| Formula | Symmetry | Theory | Mean atomic volume [Å^3/atom] |
|---|---|---|---|
| monoclinic Pb3Zr2TiO12 | P2/c, monoclinic | r²SCAN+rVV10 | 12.5 |
| rhombohedral B6PoO12 | R-3, rhombohedral | r²SCAN+rVV10 | 10.4 |
| hexagonal Rh2PtGeBi2 | P63/mmc, hexagonal | r²SCAN+rVV10 | 19.7 |
| hexagonal TmAgGe | P-62m, hexagonal | r2SCAN | 19.9 |
| tetragonal In2SbTe | P4/mmm, tetragonal | r²SCAN+rVV10 | 28.5 |
| monoclinic Li2CdSiSe4 | P21, monoclinic | r²SCAN+rVV10 | 23.9 |
| orthorhombic NaNb8O14 | Pbam, orthorhombic | r2SCAN | 12.2 |
| MgSe | P63/mmc | HSE06+D3 | 23.4 |
| Mn9Al | P21 | r2SCAN | 14.2 |
| orthorhombic Rb2CuAs | Cmcm, orthorhombic | r2SCAN | 31.1 |
| Na2LiSi2B6 | P-3m1 | r2SCAN | 13.1 |
| RaHfS3 | Pnma | r²SCAN+rVV10 | 25.0 |
| rhombohedral Ti12Tl5C8 | R3m, rhombohedral | r2SCAN | 14.0 |
| orthorhombic BeGaAlO4 | Pnma, orthorhombic | PBEsol | 8.6 |
| rhombohedral Ti4Au4N3 | R-3m, rhombohedral | r2SCAN | 13.1 |
| monoclinic BaMg2GaAlN4 | P2/m, monoclinic | r2SCAN | 13.1 |
| orthorhombic Hf2GaGe | Pmma, orthorhombic | r2SCAN | 18.2 |
| tetragonal Na2MgSbI | P4/nmm, tetragonal | optB86b-vdW | 29.9 |
| tetragonal V4ZnSb2 | I4/mcm, tetragonal | r²SCAN+rVV10 | 17.5 |
| Mn2Co5Ir13 | P3m1 | r2SCAN | 13.4 |
| monoclinic SrZrTiO5 | C2/c, monoclinic | r2SCAN | 14.6 |
| rhombohedral MgNiO2 | R-3m, rhombohedral | HSE06 | 9.2 |
| rhombohedral Cs3Pt2Cu | R-3c, rhombohedral | PBEsol | 34.1 |
| orthorhombic K3Cu2Au12 | Cmmm, orthorhombic | r2SCAN | 21.2 |
| hexagonal TaMo4C5 | P63/mmc, hexagonal | PBEsol | 10.3 |
| tetragonal Ru3Zn2Si2 | I4/mmm, tetragonal | r2SCAN | 12.9 |
| Fe7Pd3 | P-1 | r2SCAN | 13.0 |
| monoclinic (SF6)(F2) | C2/c, monoclinic | r2SCAN | 14.1 |
| hexagonal La2IrAs2 | P63/mmc, hexagonal | r²SCAN+rVV10 | 24.9 |
| rhombohedral TiTa3O6 | R-3, rhombohedral | r2SCAN | 13.0 |
| Ba2NdN2 | Immm | r²SCAN+rVV10 | 25.3 |
| tetragonal Cu2TaS4 | I-42m, tetragonal | r²SCAN+D4 | 21.7 |